Calculated properties

compound; system; functional; remark; electrostatic potential step (vacuum above minus below) [mV]; interlayer shear mode of rigid layers [cm-1]; interlayer breathing mode of rigid layers [cm-1]
a bilayer of GaSe-type Ga2SSe (S-Ga-Ga-Se from the bottom) on SnS2 in AbC AccA stacking; sites lettered from the bottom, anions in capitals, strained to a common lattice; rev-vdW-DF2; not checked against measurements; 333.3; 16.5; 30.3